When the reaction O-H* + Ru(tmm)(CO)3 → O-Ru(CO)3(tmm·H)* (Ru(tmm)(CO)3 = tricarbonyl(trimethylenemethane)ruthenium) on hydroxylated monoclinic HfO2(-111), with 2.3 terminal OH and 2.3 bridging OH per nm² (1.31 nm² cell) is calculated with optB88-vdW//r²SCAN+rVV10 (remark: r2SCAN+rVV10 missed its lab check on barriers; a lower path may exist; the reference surface relaxed to a lower form; the surface rearranged as it relaxed), the transition-state energy (relative to the separated reactants) is 0.32 eV.

We ran rev-vdW-DF2//r²SCAN+rVV10 on the reaction Ta(NtBu)(NMe2)3 → C10H26N4Ta* + H* (by C-H scission; Ta(NtBu)(NMe2)3 = (tert-butylimido)tris(dimethylamido)tantalum) at a full inhibitor layer of butanethiol (bound by BuSH → C4H9S* + ½ H2; 6.1 per nm²), less one molecule per cell, on bare W(110) (1.48 nm² cell) (remark: not checked against measurements; from a constrained structure, not a true saddle; the reference layer relaxed to a lower form) and found that its transition-state energy (relative to the separated reactants) is 2.74 eV, its activation barrier (from the adsorbed state) is 3.37 eV and its shift of the transition-state energy by the inhibitor (inhibited less uninhibited surface, each at its best site) is 6.12 eV.

We ran r²SCAN+rVV10 on the reaction Al(iBu)3 → Al(iBu)2* + iBu* (Al(iBu)3 = triisobutylaluminium) at a full inhibitor layer of (dimethylamino)trimethylsilane (bound by SiMe3(NMe2) → SiC5H14N* + ½ H2; 1.9 per nm²), less one molecule per cell, on bare ruthenium(0001) (1.57 nm² cell) (remark: not checked against measurements; from a constrained structure, not a true saddle) and found that its transition-state energy (relative to the separated reactants) is -2.39 eV.

When the reaction [C8H17O3P]H* + Hf(NMe2)4 → [C8H17O3P]Hf(NMe2)3* + HNMe2 (Hf(NMe2)4 = tetrakis(dimethylamido)hafnium) at a full inhibitor layer of octylphosphonic acid (bound by OctPO3H2 + NH2* → PC8H18O3* + NH3; 4.3 per nm²) on amorphous Si3N4 with 4.3 NH2 and 4.3 NH per nm² (1.16 nm² cell) is calculated with r²SCAN+rVV10 (remark: not checked against measurements; from a constrained structure, not a true saddle; its edge-sharing tetrahedra may be unusually reactive; one patch of a glass that a learned potential made; the slab has a lower form), the transition-state energy (relative to the separated reactants) is 3.39 eV and the activation barrier (from the adsorbed state) is 4.01 eV.

When the reaction MoOF3* + H2 → MoHOF2* + HF on amorphous MoO3 with 4.1 OH per nm² (a model of molybdenum's native oxide), carrying the product of O-H* + MoOF4 → O-MoOF3* + HF (1.46 nm² cell) is calculated with r²SCAN+rVV10 (remark: not checked against measurements; from a constrained structure, not a true saddle; one patch of a glass that a learned potential made; the precursor's own reaction is doubtful), the transition-state energy (relative to the separated reactants) is 1.33 eV.

When the reaction O-H* + SiH2I2 → O-SiH2I* + HI at a full inhibitor layer of (dimethylamino)trimethylsilane (bound by SiMe3(NMe2) + H* → SiC3H9* + C2H7N; 2.8 per nm²), less one molecule per cell, on a-SiO₂ slab with 4.1 surface OH per nm² (1.45 nm² cell) is calculated with ωB97M-V//r²SCAN+rVV10 (remark: not checked against measurements; from a constrained structure, not a true saddle; one patch of a glass that a learned potential made; the slab has a lower form), the transition-state energy (relative to the separated reactants) is 0.29 eV, the activation barrier (from the adsorbed state) is 0.89 eV and the shift of the transition-state energy by the inhibitor (inhibited less uninhibited surface, each at its best site) is 0.06 eV.

When the reaction Ru(C6H6)(chd) → C12H13Ru* + H* (by C-H scission; Ru(C6H6)(chd) = (benzene)(1,3-cyclohexadiene)ruthenium) at a full inhibitor layer of aniline (bound by aniline → C6H6N* + ½ H2; 5.4 per nm²), less one molecule per cell, on bare copper(111) (1.48 nm² cell) is calculated with rev-vdW-DF2//r²SCAN+rVV10 (remark: not checked against measurements; a higher saddle may lie on the way; an unconfirmed saddle), the transition-state energy (relative to the separated reactants) is 3.21 eV, the activation barrier (from the adsorbed state) is 3.80 eV and the shift of the transition-state energy by the inhibitor (inhibited less uninhibited surface, each at its best site) is 2.90 eV.

When the reaction O-H* + MoO2Cl2 → O-MoO2Cl* + HCl at a full inhibitor layer of butylphosphonic acid (bound by BuPO3H2 + OH* → PC4H10O3* + H2O; 1.4 per nm²) on amorphous WO3 with 4.1 OH per nm² (a model of tungsten's native oxide) (1.46 nm² cell) is calculated with ωB97M-V//r²SCAN+rVV10 (remark: not checked against measurements; an unconfirmed saddle; one patch of a glass that a learned potential made), the transition-state energy (relative to the separated reactants) is -0.16 eV, the activation barrier (from the adsorbed state) is 0.55 eV and the shift of the transition-state energy by the inhibitor (inhibited less uninhibited surface, each at its best site) is 0.05 eV.